Computed values

| Compound | Space group | Method | K0 [GPa] |
|---|---|---|---|
| Cd2Hg2SSe3 | P3m1 | MACE-MPA-0 (machine-learned potential) | 41 |